Computed values

CaVS3 [P4mm], spins ferromagnetic; LDA (remark: doubtful: it includes the strain energy of another functional's geometry); formation energy -1.25 eV per atom